DFT results

| crystal | space group | method | high-energy cut-off of the phonon spectrum [meV] |
|---|---|---|---|
| Nb2Te | P4/nmm | r2SCAN | 30 |
| A15 Nb3Si | Pm-3n, #223 | r2SCAN | 35 |